Calculated properties

CrPd5Te (space group P4/mmm), P substituting for Te, 1 in 4
functional: PBEsol
remark: not the ground state
density of states within about 0.4 eV of the Fermi level: 0.797 states/eV per atom
spin polarisation near the Fermi level: 66.59 %
net spin moment of the cell: 14.53 μB
largest spin moment on one atom: 3.264 μB

monoclinic Be2HgZnSe4(010) (space group Cm, No. 8), t_film = 7.7 Å
functional: HISS+SOC
electron affinity: 3.47 eV

cubic MnRh2Al(110) (space group Fm-3m, No. 225), t_film = 6.3 Å
functional: r²SCAN+rVV10
surface energy: 2.42 J/m2

tetragonal MoPt4 (space group I4/m, No. 87)
functional: PET-OMat-S (machine-learned potential)
elastic constant C44: 136.6 GPa
Poisson's ratio (Hill average): 0.328
longitudinal speed of sound in a polycrystal: 4.560 km/s
transverse speed of sound in a polycrystal: 2.307 km/s
elastic Debye temperature: 309.1 K

monoclinic VWRh4 (space group P2/m, No. 10)
functional: SOGGA11
remark: doubtful: it includes the strain energy of another functional's geometry
energy of mixing from WRh2 and VRh2 in the I4/mmm structure: -4.135 meV/atom

FeSi, (110)-cut slab, approximately 14 Å thick
functional: rev-vdW-DF2
density of states within about 0.2 eV of the Fermi level: 0.376 states/eV per atom

monoclinic Ga3Al2Sb5(100) (space group C2, No. 5), t_film = 4.8 Å
functional: HISS
calculated band gap: 0.19 eV
measured: Al0.4Ga0.6Sb (alloy, F-43m): band gap = 1.16 eV (300 K, cast ingot, p-type 8.6e17 to 2.8e18 cm-3, optical)

monoclinic ZnMoO4 (space group P2/c, No. 13), Au atom occupying a Mo lattice site (AuMo), sublattice concentration 1/4
functional: SOGGA11
net spin moment of the cell: 1 μB
largest spin moment on one atom: 0.252 μB